- Ni<sub>3</sub>Cu<sub>3</sub>Sn<sub>2</sub> (Pmmm), v<sub>Ni</sub><sup>0</sup> center (next to 6 Cu, 2 Ni and 4 Sn), 32 atoms per supercell, pure elements as reference: PET-OMat-S (machine-learned potential) defect formation energy 0.5 eV
- PdO<sub>2</sub>F<sub>2</sub> (P-1), v<sub>O</sub><sup>0</sup> center (site 1 of 2), 30 atoms per supercell, pure elements as reference: DFT-LDA (remark: doubtful: it includes the strain energy of another functional's geometry) defect formation energy 1.7 eV
- ordered RuGe<sub>0.5</sub>Sn<sub>0.5</sub> (P4/mmm), Ru<sub>Sn</sub><sup>0</sup> center, 32 atoms per supercell, pure elements as reference: GAM (remark: doubtful: it includes the strain energy of another functional's geometry) defect formation energy 1.6 eV
- Ta3V3Rh2 (R32), neutral Ta vacancy, 32-atom cell, from the pure elements: DFT (PBEsol) defect formation energy 3.7 eV
- TiCo<sub>2</sub>Se<sub>3</sub> (P2<sub>1</sub>/m), Li<sub>i</sub><sup>0</sup> center, 24 atoms per supercell, pure elements as reference: r²SCAN+rVV10 defect formation energy -1.7 eV
- Ba<sub>3</sub>Au (Cmcm), H<sub>i</sub><sup>0</sup> center, in the gold-rich limit, using a cell of 24 atoms: PET-OMat-S (machine-learned potential) defect formation energy -0.6 eV
- ordered In<sub>0.375</sub>Ga<sub>0.625</sub>As (Pm), v<sub>Ga</sub><sup>0</sup> center (site 5 of 5), 32 atoms per supercell, pure elements as reference: r²SCAN+rVV10 (remark: doubtful) defect formation energy 3.4 eV
- HfZr2S4Se2 (P-3m1), neutral S-on-Se antisite, 36-atom cell, from the pure elements: rev-vdW-DF2 (remark: doubtful: it includes the strain energy of another functional's geometry) defect formation energy -0.6 eV
- ordered MoSe<sub>0.5</sub>Te<sub>1.5</sub>, v<sub>Te</sub><sup>0</sup> center (site 2 of 3) in a sheet, 36 atoms per supercell, pure elements as reference: DFT-LDA (remark: doubtful: it includes the strain energy of another functional's geometry) defect formation energy 1.6 eV
- La<sub>12</sub>Y<sub>3</sub>Sc (P4/mmm), Y<sub>La</sub><sup>0</sup> center (site 5 of 5), 32 atoms per supercell, pure elements as reference: PET-MAD-S 1.6 (machine-learned potential) (remark: doubtful: it relaxed to a cell whose proportions differ from the given one's by over 8%) defect formation energy 0.1 eV
- NaAuSe<sub>2</sub> (P2<sub>1</sub>/c), v<sub>Au</sub><sup>0</sup> center, 32 atoms per supercell, pure elements as reference: hybrid DFT (HSE06) (remark: doubtful: it includes the strain energy of another functional's geometry) defect formation energy 1.9 eV
- ordered Ba<sub>0.5</sub>Ca<sub>0.5</sub>Au<sub>5</sub> (Pmmm), v<sub>Au</sub><sup>0</sup> center (site 1 of 5), 24 atoms per supercell, pure elements as reference: r²SCAN+D3(BJ)+SOC (remark: doubtful: it includes the strain energy of another functional's geometry) defect formation energy 0.9 eV
- Ga<sub>5</sub>N<sub>4</sub>As (R3m), O<sub>i</sub><sup>0</sup> center, 30 atoms per supercell, pure elements as reference: SOGGA (remark: doubtful: it includes the strain energy of another functional's geometry) defect formation energy -1.9 eV
- MgAgF<sub>4</sub> (P2<sub>1</sub>/c), v<sub>F</sub><sup>0</sup> center (3-fold site), 24 atoms per supercell, pure elements as reference: r²SCAN+SOC (remark: doubtful: it includes the strain energy of another functional's geometry) defect formation energy 2.1 eV
- tetragonal Cs3MnH5 (I4/mcm), neutral point defect Li_i, 36-atom simulation cell, with respect to the elemental phases: DFT (PBEsol) defect formation energy 0.2 eV
- Ti<sub>6</sub>CoS<sub>2</sub> (P31m), v<sub>S</sub><sup>0</sup> center, 27 atoms per supercell, pure elements as reference: r²SCAN+rVV10 defect formation energy 5.4 eV